Simulation summary

## reaction SiH3CH3* → SiH2CH3* + H* on Si-terminated ZrSi2(021) (axes c < a < b)
rev-vdW-DF2 results
remark: not checked against measurements
ΔrE for separately adsorbed species: -1.34 eV

## nitrogen substituting for oxygen near the interface of amorphous SiO2 on amorphous InGaZnO4, model 2, within non-crystalline InGaZnO4, 6.4 Å from interface no. 1
HISS results
remark: one site in one model; a metastable level in HSE06; a nearby site is lower; a lower state of another sort isn't counted; includes a wider rearrangement of the stack; the same calculation in HSE06 missed its lab check
+2/+1 trap level above the valence band edge of amorphous InGaZnO4: 2.15 eV
+1/0 trap level above the valence band edge of amorphous InGaZnO4: 2.14 eV

## amorphous In-Ga-Zn oxide (In:Ga:Zn = 2:3:1), O atom (bonded to 1 In and 2 Ga; 3.11 Å from the defect) at interstitial H (charge +1; as a hydroxyl; nearest metals Ga at 2.6 Å, In at 2.6 Å, Ga at 2.7 Å, In at 2.8 Å and In at 3.0 Å)
HSE06 on r2SCAN geometries results
remark: such values missed their lab check; a learned potential made the glass
¹⁷O QCC (C_Q): 5.29 MHz

## amorphous ternary oxide containing indium and zinc in a mole ratio of 1 to 1, O atom (bonded to 3 In; 3.32 Å from the defect) at an O vacancy holding two H (charge 0; as two H on metals; the missing O was bonded to 4 In; nearest metals In at 2.1 Å, In at 2.1 Å, In at 2.3 Å, In at 2.5 Å and In at 3.5 Å)
LAK on r2SCAN geometries results
remark: such values missed their lab check; a learned potential made the glass; includes a lasting rearrangement of the glass
¹⁷O QCC (C_Q): 4.77 MHz

## amorphous In-Ga-Zn oxide (In:Ga:Zn = 2:1:1), O atom (neighbours Ga at 1.91 Å (which has 4 O), Zn at 1.99 Å (4 O), Zn at 2.09 Å (4 O), In at 2.24 Å (5 O); 2.89 Å from the defect) at an O vacancy (charge +1; the missing O was bonded to 2 In and 2 Zn; nearest metals Zn at 2.2 Å, In at 2.2 Å, In at 2.3 Å, Zn at 2.5 Å and Zn at 3.5 Å)
HSE06 on r2SCAN geometries results
remark: a learned potential made the glass; it may ionize in a larger cell; this form is never the stable one in HSE06
s-projected atomic spin population (PAW sphere): 0.007 electrons
p spin population ρp inside the atom's PAW sphere: 0.031 electrons

## bare W(110) surface, (cyclopentadienyl)tris(dimethylamido)hafnium adsorbed on a full inhibitor layer of hexafluoroacetylacetone (enol) (bound by Hhfac → C5HO2F6* + ½ H2; 2.0 per nm²), 1.48 nm² surface unit cell
r2SCAN+rVV10 results
remark: not checked against measurements
molecular adsorption energy (negative if bound): -1.06 eV

## hexagonal Pd2Si in P-62m, freestanding 0.9 nm (0001) film, 5 atomic layers thick, each surface Pd/Si-terminated and cut 1.75 Å above the underlying Pd/Si layer, T = 300 K, current in the [1-100] direction
PBEsol + non-self-consistent spin-orbit coupling on rescaled r2SCAN geometries results
remark: not checked against measurements
ballistic-limit G/W (chemical potential shift Δμ = -0.2 eV): 4.39 G₀/nm
ballistic-limit G/W (chemical potential shift Δμ = -0.1 eV): 3.48 G₀/nm
ballistic-limit G/W (chemical potential shift Δμ = +0.1 eV): 4.26 G₀/nm
ballistic-limit G/W (chemical potential shift Δμ = +0.2 eV): 4.31 G₀/nm

## Si2H6 adsorbed on Si-terminated C54-TiSi2(111) precovered with 4.4 CH3CH(CH3)O per nm², 1.36 nm² cell
rev-vdW-DF2 results
remark: the surface itself rearranges; the layer rearranges into a lower form than its reference; an adsorbed state may be short-lived; the search may have missed a lower arrangement of the layer
q_Bader(ads): 0.01 e
ΔΦ_ads: 0.00 eV
highest harmonic wavenumber of the adsorbate: 2168 1/cm

## gaseous ReMe, name: methylrhenium
ωB97X-D3(BJ) results
E_ZPE: 0.941 eV
lowest harmonic frequency: 586 1/cm
highest vibrational frequency in the harmonic approximation: 3111 1/cm

## halite-structured Al0.75Sc0.25N with a cation-site Zn occupancy of 2.08% and an anion-site O occupancy of 2.08%, zero external stress, random alloy modelled by one Al35Sc12ZnN47O SQS
DFT (PBEsol) results
remark: the same calculation in r2SCAN+rVV10 missed its lab check
ΔE relative to wurtzite: 85.3 meV per formula unit

## Pt(111) with its terrace covered by 3.7 F per nm², etch step *PtF2 + *F → PtF3(g) (the Pt is an adatom, and takes F from the terrace), surface unit cell of 1.07 nm²
rev-vdW-DF2//r2SCAN+rVV10 results
remark: not checked against measurements; its electronic state is in doubt; the open-shell product is less sure
overall energy barrier, desorption included (largest energy rise from any state to any later state): 3.14 eV

## amorphous In-Ga-Zn oxide (In:Ga:Zn = 3:1:2), In atom (bonded to 6 O; 3.31 Å from the defect) at interstitial H (charge -1; as a hydroxyl; nearest metals Zn at 2.4 Å, Zn at 2.4 Å, Zn at 2.5 Å, In at 2.8 Å and In at 2.9 Å)
LAK on r2SCAN geometries results
remark: such values missed their lab check, which had only other elements; a learned potential made the glass; metals trap two of the electrons, and in HSE06 such forms are almost never as stable as charge +1
QCC C_Q for In-115: 129 MHz

## Σ33 (225)[1-10] symmetric tilt grain boundary in diamond-cubic Si
DFT (r2SCAN) results
nearest-neighbor Si-Si distance: 2.29 Å

## Cl-covered TiN(100) at a coverage of 5.6 Cl atoms/nm², starting from the clean surface, removal of one surface atom as TiCl4(g), surface unit cell of 0.71 nm²
RPBE//r2SCAN+rVV10 results
remark: not checked against measurements; an upper bound
removal energy at the easiest site found, with any ligands taken from the surface: 2.94 eV

## surface reaction CH3C(C)C(C)CH2* + O* ⟶ CH3C(C)C(C)CH* + OH* on the Ru(10-11) slab
RPBE//rev-vdW-DF2 results
activation energy Ea (reference: reactants adsorbed separately): 1.92 eV

## gas-phase reaction Nb(OEt)5 + H2 → NbH(OEt)4 + EtOH
ωB97M(2)//PBE0-D3(BJ) results
remark: not checked against measurements
ΔH(298 K) of reaction: 117.8 kJ/mol

## polar orthorhombic (Pca21) Hf0.5Zr0.5O2 with Ca on 3.12% of the cation sites and compensating vacancies on 1.56% of the O sites, (111) film at +1% biaxial strain, one quasi-random Zr16Hf15CaO63 cell, uniform polarization reversal through the tetragonal structure
DFT (PBEsol) results
remark: the same calculation in r2SCAN+rVV10 missed its lab check; real films switch at far lower fields
Ec (intrinsic, max. path slope, forward): 10.2 MV/cm
backward intrinsic coercive field (maximum-slope estimate from the switching path): 7.5 MV/cm

## N occupying the oxygen site in a-InGaZnO4 cooled from the melt at 3 K/ps, mean of the values at the individual sites
HSE06 (relaxed in HSE06) results
remark: a learned potential made the glass; not checked against measurements, and a related check on crystals missed
(+1/0) level's depth below the conduction band minimum: 0.95 eV
(0/−1) level's depth below the conduction band minimum: 0.99 eV
(+1/−1) level relative to the valence band maximum: 1.68 eV
(+1/0) level relative to the valence band maximum: 1.70 eV
(0/−1) level relative to the valence band maximum: 1.66 eV

## clean Si(001)-2×1, strained by +1.5% in its plane, reaction Ge (adatom) + Si (top layer) → Ge (top layer) + Si (adatom) (incorporation of an adatom), 2.44 nm² cell
RPBE//r2SCAN+rVV10 results
remark: not checked against measurements
incorporation energy, with negative values meaning that incorporation is favored: 0.06 eV

## perovskite CaZrO3, (001) film at +1% biaxial strain, space group P21/m, pseudocubic axes a ≤ b
r2SCAN+rVV10 results
remark: not checked against measurements
cell parameter a: 4.039 Å
b: 4.039 Å
lattice parameter c: 3.977 Å
volume per f.u.: 64.86 Å^3
average cation–anion–cation bond angle between linked octahedra: 145.3 deg
largest departure of a unit-cell angle from 90°: 2.0 deg

## GeCl4 adsorbed on bare Ir(111), coverage 0.98 per nm², reacted: split into GeCl3 (on Ir) and Cl (on Ir), 1 Ge-Cl bond opened
vdW-DF2 results
remark: the same calculation in r2SCAN+rVV10 missed its lab check; other products may be lower
reactive adsorption energy E_ads vs. gas-phase adsorbate (more negative = stronger binding): -1.78 eV

## Ge(100)-(2×1), with one H on each dimer atom, etch step (*Ge)2(*GeH)GeF + H2O(g) → (*Ge)2GeF(OH) + *GeH2 (H2O breaking the Ge-Ge dimer bond), 1.28 nm² cell
RPBE//r2SCAN+rVV10 results
remark: not checked against measurements
ΔE_ads prior to reaction (< 0 when bound): -0.02 eV
reaction energy from separated reactants to product: 0.27 eV

## free-standing Hf0.5Zr0.5O2 slab (parent phase: tetragonal P42/nmc, orientation: (110), cation layers: 6), indexed using lattice parameters 3.6, 3.6 and 5.2 Å, alternating planes of hafnium and zirconium, uptake of 1 HF per 26 Å² cell on each face
r2SCAN on r2SCAN+rVV10 geometries results
remark: not checked against measurements
energy of the parent bulk crystal relative to the bulk monoclinic (P21/c) phase: 114.1 meV per cation

## Hf(NEt2)4 adsorbed on bare Mo(110), molecular adsorption, coverage 0.65 nm⁻²
vdW-DF2 results
shortest N_ads–Mo_surf bond distance: 2.53 Å

## monoclinic HfO2, P_O, charge 0, spin 1/2, on the O site with 3 Hf at a mean 2.08 Å, about C1 symmetry, nucleus: O with 4 Hf at 2.14 to 2.31 Å, 2.98 Å from the atom with the most spin
r2SCAN on HSE06 geometries results
remark: this charge is never the stable one; in a test radical the isotropic part was over 25% off the all-electron value
isotropic ¹⁷O hyperfine constant A_iso: -15.3 MHz
¹⁷O axial hyperfine parameter b with A∥ = a + 2b: -3.63 MHz

## amorphous Ga-Zn oxide (Ga:Zn = 1:1), O atom (bonded to 2 Ga and 1 Zn; 3.26 Å from the defect) at interstitial H (charge -1; as H on metal; nearest metals Ga at 1.6 Å, Ga at 2.2 Å, Ga at 3.0 Å, Zn at 3.1 Å and Zn at 3.3 Å)
LAK on r2SCAN geometries results
remark: such values missed their lab check; a learned potential made the glass; usually not the lowest form at this charge
¹⁷O QCC (C_Q): 5.36 MHz

## protolytic elimination of HCl from WCl6 + HI to form WCl5I in the gas phase
PBE0-D3(BJ)//ωB97X-D3(BJ) results
remark: the same calculation in ωB97M-V missed its lab check on transition metals' reaction enthalpies
molar reaction enthalpy ΔrH at T = 298 K: 5.6 kJ/mol

## electron-induced dipolar dissociation of gaseous ClF4 into F⁻ and ClF3⁺
CCSD(T)//ωB97X-D3(BJ) results
remark: not checked against measurements
0 K thermochemical threshold energy: 9.58 eV

## gaseous Si(NMe2)3(OiPr), name: tris(dimethylamino)(isopropoxy)silane
binary-encounter-Bethe (BEB) theory on Hartree-Fock orbitals with an ωB97M-V threshold results
remark: not checked against measurements
total electron-impact ionization cross section at 8 eV: 0.0256 Å²
total electron-impact ionization cross section at 10 eV: 0.486 Å²
total electron-impact ionization cross section at 12 eV: 1.36 Å²
total electron-impact ionization cross section at 15 eV: 3.66 Å²
total electron-impact ionization cross section at 20 eV: 10.7 Å²
total electron-impact ionization cross section at 30 eV: 22.1 Å²

## orthorhombic ZrSi in Cmcm, v_Zr
r2SCAN + dilute-defect thermodynamics with r2SCAN vibrations results
remark: this method missed its lab check on diffusion in compounds
log10 of the equilibrium defect site fraction (per lattice site) at 400 °C, on-stoichiometry: -16.5
log10 ceq (per lattice site) at 400 °C, Si-rich by 0.2 at.%: -6.6
log10 ceq (per lattice site) at 400 °C, Zr-rich by 0.2 at.%: -30.6

## 180° domain wall on the (10-10) plane in wurtzite CdS, (10-10) inversion domain boundary, IDB* structure, εxx = εyy = -3% with z ∥ c
DFT (PBEsol) results
remark: not checked against measurements
domain wall energy density: 126.6 mJ/m²
Ea for one-step motion of the whole domain wall, per unit area: 252.9 mJ/m²
polarization change across the domain wall: 119.2 μC cm⁻²

## electron-induced dipolar dissociation of gaseous MgBr(NH2) into Br⁻ and Mg(NH2)⁺
B2GP-PLYP-D3(BJ)//ωB97X-D3(BJ) results
remark: not checked against measurements
0 K thermochemical threshold energy: 8.08 eV